Simulation summary

[DFT-PBEsol] orthorhombic Y₂Ge₅ in Pmmn: bulk modulus = 81 GPa
[MACE-MPA-0 (machine-learned potential)] monoclinic Cu₂CdGeSe₃S in Cm: bulk modulus = 57 GPa